{"compound": "amorphous Ga2O3 (a-Ga2O3)", "system": "Ga atom (bonded to 4 O; 3.56 Å from the defect) at interstitial H (charge +1; as a hydroxyl; nearest metals Ga at 2.5 Å, Ga at 2.7 Å, Ga at 2.8 Å, Ga at 2.8 Å and Ga at 2.8 Å)", "method": "LAK on r2SCAN geometries", "remark": "such values missed their lab check; a learned potential made the glass", "quadrupole interaction constant C_Q of the ⁷¹Ga nucleus [MHz]": -11.5}
{"compound": "a-In–Ga–Zn–O with cation ratio In:Ga:Zn = 4:1:1", "system": "Ga atom (neighbours O at 1.89, 1.96, 1.96 and 1.99 Å; H at 1.62 Å; nearest metal In at 3.21 Å; 1.62 Å from the defect) at an O vacancy holding two H (charge 0; as two H on metals; the missing O was bonded to 3 In and 1 Ga; nearest metals In at 2.2 Å, In at 2.2 Å, In at 2.2 Å, Ga at 2.3 Å and In at 3.1 Å)", "method": "HSE06 on r2SCAN geometries", "remark": "such values missed their lab check; a learned potential made the glass", "quadrupole interaction constant C_Q of the ⁷¹Ga nucleus [MHz]": -20.7, "asymmetry parameter of the nuclear quadrupole interaction": 0.29}